{"compound": "gas-phase reaction Y(iBu)3 → Y(iBu)2 + iBu", "method": "a collision-limit estimate on ωB97M-V//PBE0-D3(BJ)", "remark": "not checked against measurements", "log10 of an upper bound on the high-pressure rate constant in s⁻¹ (200 °C)": -12.1, "log10 of an upper bound on the high-pressure rate constant in s⁻¹ (300 °C)": -6.3, "log10 of an upper bound on the high-pressure rate constant in s⁻¹ (400 °C)": -2.3}
{"compound": "gas-phase reaction WCl5(NMe2) → WCl5 + NMe2", "method": "a collision-limit estimate on CCSD(T)//PBE0-D3(BJ)", "remark": "not checked against measurements; spin-orbit coupling is treated only roughly", "log10 of an upper bound on the high-pressure rate constant in s⁻¹ (200 °C)": -4.9, "log10 of an upper bound on the high-pressure rate constant in s⁻¹ (300 °C)": -0.7, "log10 of an upper bound on the high-pressure rate constant in s⁻¹ (400 °C)": 2.2}
{"compound": "the gas-phase reaction Cr(CO)5(NCMe) → Cr(CO)4(NCMe) + CO", "system": "NCMe: acetonitrile", "method": "a collision-limit estimate on ωB97M-V//PBE0-D3(BJ)", "remark": "not checked against measurements", "log10 of an upper bound on the high-pressure rate constant in s⁻¹ (200 °C)": 3.3, "log10 of an upper bound on the high-pressure rate constant in s⁻¹ (300 °C)": 6.0, "log10 of an upper bound on the high-pressure rate constant in s⁻¹ (400 °C)": 8.0}
{"compound": "gas-phase reaction Ti(OMe)3(OtBu) → Ti(OMe)2(OtBu) + OMe", "method": "a collision-limit estimate on r2SCAN-D4//PBE0-D3(BJ)", "remark": "not checked against measurements", "log10 of an upper bound on the high-pressure rate constant in s⁻¹ (200 °C)": -23.9, "log10 of an upper bound on the high-pressure rate constant in s⁻¹ (300 °C)": -16.2, "log10 of an upper bound on the high-pressure rate constant in s⁻¹ (400 °C)": -10.8}
{"compound": "the gas-phase reaction [AlMe2(OiPr)]2 → 2 AlMe2(OiPr)", "method": "a collision-limit estimate on CCSD(T)//PBE0-D3(BJ)", "remark": "not checked against measurements", "log10 of an upper bound on the high-pressure rate constant in s⁻¹ (200 °C)": -7.1, "log10 of an upper bound on the high-pressure rate constant in s⁻¹ (300 °C)": -2.3, "log10 of an upper bound on the high-pressure rate constant in s⁻¹ (400 °C)": 1.0}
{"compound": "the gas-phase reaction GaMe3(OMe2) → GaMe3 + Me2O", "method": "a collision-limit estimate on ωB97M(2)//PBE0-D3(BJ)", "remark": "not checked against measurements", "log10 of an upper bound on the high-pressure rate constant in s⁻¹ (200 °C)": 11.9, "log10 of an upper bound on the high-pressure rate constant in s⁻¹ (300 °C)": 12.8}
{"compound": "gas-phase reaction AuMe(NH3) → AuMe + NH3", "method": "a collision-limit estimate on ωB97M-V//PBE0-D3(BJ)", "remark": "not checked against measurements", "log10 of an upper bound on the high-pressure rate constant in s⁻¹ (200 °C)": 3.6, "log10 of an upper bound on the high-pressure rate constant in s⁻¹ (300 °C)": 5.9, "log10 of an upper bound on the high-pressure rate constant in s⁻¹ (400 °C)": 7.5}
{"compound": "gas-phase reaction AlCl2(NEtMe) → AlCl(NEtMe) + Cl", "method": "a collision-limit estimate on CCSD(T)//PBE0-D3(BJ)", "remark": "not checked against measurements", "log10 of an upper bound on the high-pressure rate constant in s⁻¹ (200 °C)": -37.7, "log10 of an upper bound on the high-pressure rate constant in s⁻¹ (300 °C)": -28.2, "log10 of an upper bound on the high-pressure rate constant in s⁻¹ (400 °C)": -21.5}
{"compound": "gas-phase reaction Mg(OtBu)2 → Mg(OtBu) + OtBu", "method": "a collision-limit estimate on ωB97M-V//PBE0-D3(BJ)", "remark": "not checked against measurements", "log10 of an upper bound on the high-pressure rate constant in s⁻¹ (200 °C)": -25.7, "log10 of an upper bound on the high-pressure rate constant in s⁻¹ (300 °C)": -17.9, "log10 of an upper bound on the high-pressure rate constant in s⁻¹ (400 °C)": -12.4}
{"compound": "gas-phase reaction SnH2(PMe3) → SnH2 + PMe3", "method": "a collision-limit estimate on ωB97M(2)//PBE0-D3(BJ)", "remark": "not checked against measurements", "log10 of an upper bound on the high-pressure rate constant in s⁻¹ (200 °C)": 4.2, "log10 of an upper bound on the high-pressure rate constant in s⁻¹ (300 °C)": 6.4, "log10 of an upper bound on the high-pressure rate constant in s⁻¹ (400 °C)": 7.9}
{"compound": "the gas-phase reaction Be(OMe)2 → Be(OMe) + OMe", "method": "a collision-limit estimate on PBE0-D3(BJ)", "remark": "not checked against measurements", "log10 of an upper bound on the high-pressure rate constant in s⁻¹ (200 °C)": -36.1, "log10 of an upper bound on the high-pressure rate constant in s⁻¹ (300 °C)": -26.8, "log10 of an upper bound on the high-pressure rate constant in s⁻¹ (400 °C)": -20.2}
{"compound": "gas-phase reaction Cr(CO)5(NCMe) → Cr(CO)5 + MeCN", "system": "NCMe: acetonitrile", "method": "a collision-limit estimate on r2SCAN-D4//PBE0-D3(BJ)", "remark": "not checked against measurements", "log10 of an upper bound on the high-pressure rate constant in s⁻¹ (200 °C)": 3.6, "log10 of an upper bound on the high-pressure rate constant in s⁻¹ (300 °C)": 6.2, "log10 of an upper bound on the high-pressure rate constant in s⁻¹ (400 °C)": 8.0}
{"compound": "gas-phase reaction [Zr(nPr)4]2 → 2 Zr(nPr)4", "method": "a collision-limit estimate on ωB97M(2)//PBE0-D3(BJ)", "remark": "not checked against measurements", "log10 of an upper bound on the high-pressure rate constant in s⁻¹ (200 °C)": 12.8}
{"compound": "gas-phase reaction [Sc(OMe)3]2 → 2 Sc(OMe)3", "method": "a collision-limit estimate on r2SCAN-D4//PBE0-D3(BJ)", "remark": "not checked against measurements", "log10 of an upper bound on the high-pressure rate constant in s⁻¹ (200 °C)": -6.7, "log10 of an upper bound on the high-pressure rate constant in s⁻¹ (300 °C)": -1.9, "log10 of an upper bound on the high-pressure rate constant in s⁻¹ (400 °C)": 1.5}
{"compound": "the gas-phase reaction Sn(NEt2)2 → Sn(NEt2) + NEt2", "method": "a collision-limit estimate on ωB97M(2)//PBE0-D3(BJ)", "remark": "not checked against measurements", "log10 of an upper bound on the high-pressure rate constant in s⁻¹ (200 °C)": -7.4, "log10 of an upper bound on the high-pressure rate constant in s⁻¹ (300 °C)": -2.6, "log10 of an upper bound on the high-pressure rate constant in s⁻¹ (400 °C)": 0.8}
{"compound": "gas-phase reaction NbI2 → NbI + I", "method": "a collision-limit estimate on ωB97M-V//PBE0-D3(BJ)", "remark": "not checked against measurements; unsure, as CCSD(T) disagrees", "log10 of an upper bound on the high-pressure rate constant in s⁻¹ (200 °C)": -20.3, "log10 of an upper bound on the high-pressure rate constant in s⁻¹ (300 °C)": -14.0, "log10 of an upper bound on the high-pressure rate constant in s⁻¹ (400 °C)": -9.6}
{"compound": "the gas-phase reaction Te(OMe)2 → Te(OMe) + OMe", "method": "a collision-limit estimate on ωB97M-V//PBE0-D3(BJ)", "remark": "not checked against measurements", "log10 of an upper bound on the high-pressure rate constant in s⁻¹ (200 °C)": -6.3, "log10 of an upper bound on the high-pressure rate constant in s⁻¹ (300 °C)": -1.9, "log10 of an upper bound on the high-pressure rate constant in s⁻¹ (400 °C)": 1.1}
{"compound": "gas-phase reaction CrO2Me2 → CrO2Me + Me", "method": "a collision-limit estimate on PBE0-D3(BJ)", "remark": "not checked against measurements", "log10 of an upper bound on the high-pressure rate constant in s⁻¹ (200 °C)": -5.4, "log10 of an upper bound on the high-pressure rate constant in s⁻¹ (300 °C)": -1.2, "log10 of an upper bound on the high-pressure rate constant in s⁻¹ (400 °C)": 1.7}
{"compound": "gas-phase reaction Ru(chd)(CO)3 → Ru(chd)(CO)2 + CO", "system": "chd: 1,3-cyclohexadiene", "method": "a collision-limit estimate on CCSD(T)//PBE0-D3(BJ)", "remark": "not checked against measurements", "log10 of an upper bound on the high-pressure rate constant in s⁻¹ (200 °C)": 0.6, "log10 of an upper bound on the high-pressure rate constant in s⁻¹ (300 °C)": 3.7, "log10 of an upper bound on the high-pressure rate constant in s⁻¹ (400 °C)": 5.9}
{"compound": "gas-phase reaction SiCl(NH2)3 → Si(NH2)3 + Cl", "method": "a collision-limit estimate on r2SCAN-D4//PBE0-D3(BJ)", "remark": "not checked against measurements", "log10 of an upper bound on the high-pressure rate constant in s⁻¹ (200 °C)": -36.3, "log10 of an upper bound on the high-pressure rate constant in s⁻¹ (300 °C)": -27.0, "log10 of an upper bound on the high-pressure rate constant in s⁻¹ (400 °C)": -20.4}
{"compound": "gas-phase reaction TiCp2(OMe)2 → TiCp2(OMe) + OMe", "method": "a collision-limit estimate on r2SCAN-D4//PBE0-D3(BJ)", "remark": "not checked against measurements", "log10 of an upper bound on the high-pressure rate constant in s⁻¹ (200 °C)": -11.6, "log10 of an upper bound on the high-pressure rate constant in s⁻¹ (300 °C)": -6.2, "log10 of an upper bound on the high-pressure rate constant in s⁻¹ (400 °C)": -2.4}
{"compound": "gas-phase reaction BMe2(Me-amd) → BMe(Me-amd) + Me", "system": "Me-amd: N,N'-dimethylacetamidinato", "method": "a collision-limit estimate on PBE0-D3(BJ)", "remark": "not checked against measurements", "log10 of an upper bound on the high-pressure rate constant in s⁻¹ (200 °C)": -17.1, "log10 of an upper bound on the high-pressure rate constant in s⁻¹ (300 °C)": -10.8, "log10 of an upper bound on the high-pressure rate constant in s⁻¹ (400 °C)": -6.4}
{"compound": "the gas-phase reaction TiH(NMe2)3 → Ti(NMe2)3 + H", "method": "a collision-limit estimate on CCSD(T)//PBE0-D3(BJ)", "remark": "not checked against measurements", "log10 of an upper bound on the high-pressure rate constant in s⁻¹ (200 °C)": -16.3, "log10 of an upper bound on the high-pressure rate constant in s⁻¹ (300 °C)": -10.5, "log10 of an upper bound on the high-pressure rate constant in s⁻¹ (400 °C)": -6.5}
{"compound": "gas-phase reaction Zr(NMe2)3(NEtMe) → Zr(NMe2)2(NEtMe) + NMe2", "method": "a collision-limit estimate on ωB97M(2)//PBE0-D3(BJ)", "remark": "not checked against measurements", "log10 of an upper bound on the high-pressure rate constant in s⁻¹ (200 °C)": -21.2, "log10 of an upper bound on the high-pressure rate constant in s⁻¹ (300 °C)": -14.0, "log10 of an upper bound on the high-pressure rate constant in s⁻¹ (400 °C)": -8.9}
{"compound": "gas-phase reaction Si(NMe2)(OMe)3 → Si(OMe)3 + NMe2", "method": "a collision-limit estimate on r2SCAN-D4//PBE0-D3(BJ)", "remark": "not checked against measurements", "log10 of an upper bound on the high-pressure rate constant in s⁻¹ (200 °C)": -23.1, "log10 of an upper bound on the high-pressure rate constant in s⁻¹ (300 °C)": -15.6, "log10 of an upper bound on the high-pressure rate constant in s⁻¹ (400 °C)": -10.4}
{"compound": "gas-phase reaction ScF2 → ScF + F", "method": "a collision-limit estimate on PBE0-D3(BJ)", "remark": "not checked against measurements; a ground state's spin is unsure", "log10 of an upper bound on the high-pressure rate constant in s⁻¹ (200 °C)": -53.5, "log10 of an upper bound on the high-pressure rate constant in s⁻¹ (300 °C)": -41.5, "log10 of an upper bound on the high-pressure rate constant in s⁻¹ (400 °C)": -33.0}
{"compound": "gas-phase reaction WO2I2 → WO2I + I", "method": "a collision-limit estimate on r2SCAN-D4//PBE0-D3(BJ)", "remark": "not checked against measurements", "log10 of an upper bound on the high-pressure rate constant in s⁻¹ (200 °C)": -17.5, "log10 of an upper bound on the high-pressure rate constant in s⁻¹ (300 °C)": -11.5, "log10 of an upper bound on the high-pressure rate constant in s⁻¹ (400 °C)": -7.2}
{"compound": "gas-phase reaction Rh(acac)(C2H4)2 → Rh(C2H4)2 + acac", "system": "acac: acetylacetonato", "method": "a collision-limit estimate on ωB97M(2)//PBE0-D3(BJ)", "remark": "not checked against measurements", "log10 of an upper bound on the high-pressure rate constant in s⁻¹ (200 °C)": -21.7, "log10 of an upper bound on the high-pressure rate constant in s⁻¹ (300 °C)": -14.1, "log10 of an upper bound on the high-pressure rate constant in s⁻¹ (400 °C)": -8.9}
{"compound": "gas-phase reaction Nb(SiH3)F4 → NbF4 + SiH3", "method": "a collision-limit estimate on ωB97M(2)//PBE0-D3(BJ)", "remark": "not checked against measurements", "log10 of an upper bound on the high-pressure rate constant in s⁻¹ (200 °C)": -2.1, "log10 of an upper bound on the high-pressure rate constant in s⁻¹ (300 °C)": 1.3, "log10 of an upper bound on the high-pressure rate constant in s⁻¹ (400 °C)": 3.7}
{"compound": "gas-phase reaction IrCp(vtms)(CO) → IrCp(CO) + SiMe3(vinyl)", "system": "vtms: vinyltrimethylsilane", "method": "a collision-limit estimate on CCSD(T)//PBE0-D3(BJ)", "remark": "not checked against measurements; a ground state's spin is unsure", "log10 of an upper bound on the high-pressure rate constant in s⁻¹ (200 °C)": -8.5, "log10 of an upper bound on the high-pressure rate constant in s⁻¹ (300 °C)": -3.3, "log10 of an upper bound on the high-pressure rate constant in s⁻¹ (400 °C)": 0.3}
{"compound": "the gas-phase reaction La(SiH3)Cl2 → LaCl2 + SiH3", "method": "a collision-limit estimate on ωB97M(2)//PBE0-D3(BJ)", "remark": "not checked against measurements", "log10 of an upper bound on the high-pressure rate constant in s⁻¹ (200 °C)": -8.1, "log10 of an upper bound on the high-pressure rate constant in s⁻¹ (300 °C)": -3.7, "log10 of an upper bound on the high-pressure rate constant in s⁻¹ (400 °C)": -0.6}
{"compound": "gas-phase reaction BF3(PMe3) → BF3 + PMe3", "method": "a collision-limit estimate on PBE0-D3(BJ)", "remark": "not checked against measurements", "log10 of an upper bound on the high-pressure rate constant in s⁻¹ (200 °C)": 9.7, "log10 of an upper bound on the high-pressure rate constant in s⁻¹ (300 °C)": 11.1, "log10 of an upper bound on the high-pressure rate constant in s⁻¹ (400 °C)": 12.1}